Calculated properties

According to DFT (r2SCAN), orthorhombic MgAlVS4 in Imma has a largest local spin moment inside an integration sphere of 1.74 μ_B and an energy change from the most favourable altermagnetic order to the most favourable competing order of -3.7 meV per magnetic atom.
At the DFT (r2SCAN) level, tetragonal ScPdIn2 in I4/mmm shows a bare intraband plasma frequency ħω_p of 4.71 eV, a minimum unscreened ħω_p over polarizations of 4.66 eV, a lowest-energy plasmon of 11.68 eV, a plasmonic figure of merit −ε′/ε″ at 633 nm of 0.42, a solar absorptance αs (opaque) of 36 % and a daylight transmission at 10 nm thickness of 25 %.
According to DFT (r2SCAN), HfCrRuAl in F-43m has a heat of formation of -0.6 eV atom⁻¹.
According to r2SCAN+rVV10, triclinic Pr(NH2SO3)3·2H2O in P-1 has a 44 component of the elastic stiffness tensor in Voigt notation of 16.4 GPa, a 55 component of the elastic stiffness tensor in Voigt notation of 20.9 GPa, a 66 component of the elastic stiffness tensor in Voigt notation of 10.9 GPa, a 14 component of the elastic stiffness tensor in Voigt notation of -5.6 GPa, a 15 component of the elastic stiffness tensor in Voigt notation of 3.8 GPa and a 16 component of the elastic stiffness tensor in Voigt notation of -2.5 GPa.